Compound & Space group & Functional & Result \\
\hline
aluminium antimonide(0 0 1) & P4$_{2}$/mnm, No. 136 & r2SCAN meta-GGA & surface formation energy 0.5 J/m2 \\
MgZn$_{5}$O$_{6}$ & C2, No. 5 & HSE06 hybrid DFT & formation energy per atom -1.7 eV per atom \\